Calculated properties

FeNiTe2 [P-3m1, No. 164], (11-20) facet, 3.9 Å film by PBE+rVV10L (remark: doubtful) → average DOS within approximately ±0.2 eV of the Fermi level 0.801 states/eV per atom
Mg2CdHg3S6 [Cm, No. 8] by HSE06@PBE → computed bandgap 1.53 eV
PtPd2Bi3 [R-3c, No. 167], (11-20) facet, 3.7 Å film by DFT (PBEsol) → average nearest-neighbor distance 2.737 angstrom, film thickness measured between the outermost atomic centers 2.094 angstrom, smallest interatomic separation 2.731 angstrom
2H-VS2 [P63/mmc, No. 194], sheet, 3 layers by PBE+D3(BJ) → average nearest-neighbor distance 2.348 angstrom, thickness between the outermost atoms 14.71 angstrom, mean interlayer spacing ⟨d⟩ 5.855 angstrom
Hf3ZrO8 [Pmm2, No. 25], neutral copper interstitial defect, 24-atom cell by DFT (PBEsol) (remark: doubtful: the moment doesn't fit the electron count, so bands are partly filled on this k-mesh) → total magnetization of the cell 0.622 Bohr magnetons, highest spin moment of any atom 0.145 Bohr magnetons
HfZrN2 [P4/mmm, No. 123] by PET-OMAD-S (machine-learned potential) (remark: without LO-TO splitting) → highest Γ-point phonon frequency 524 1/cm
CoNiAl2O6 [R3, No. 146] by DFT (PBEsol) → heat of formation -1.99 eV per atom
ε-FeSi-type NiSi, (110) facet, 9.5 Å film by DFT (PBEsol) → electronic DOS g(EF) 0.391 states/eV per atom
Nb2WTaMo [Amm2, No. 38] by PET-OMat-S (machine-learned potential) → heat of formation -0.08 eV per atom
Mo4SSe7 [P3m1], neutral Mo vacancy (site 2 of 4), 36-atom cell by r2SCAN+D3(BJ) (remark: doubtful: the moment doesn't fit the electron count, so bands are partly filled on this k-mesh) → total magnetization of the cell 0.625 Bohr magnetons, highest spin moment of any atom 0.078 Bohr magnetons
CrMn2O6 [Cmce, No. 64], sheet, 1 layer by LDA+U → electron affinity χ 7.73 eV
CaGeSi [R3m, No. 160], (11-20) facet, 11.8 Å film by r2SCAN meta-GGA → γ_surf 1.02 J/m2
NaO4I [C2/c, No. 15], fluorine replacing oxygen, 1 in 16 by r2SCAN meta-GGA (remark: doubtful) → ΔE_sub -1.31 eV
InAl3 [P63/mmc], (0001) surface, 7.7 Å film by RPBE (remark: doubtful: it includes the strain energy of another functional's geometry) → γ_surf 0.45 J/m2
InGa2AlO6 [R3, No. 146] by DFT (PBE) → volume per atom 10.5 A^3/atom
Hf2Zr2S4TeSe3, sheet by DFT (PBEsol) → ionization energy 5.33 eV